Simulation summary

| Crystal | Symmetry | Method | Remark | Formation energy referenced to the F-43m phases of GaN and BN [meV atom⁻¹] |
|---|---|---|---|---|
| tetragonal B1 Ga1 N2 | P-4m2 | r2SCAN+D3(BJ) | doubtful: the cell and its end members may not have kept one structure | 368.4 |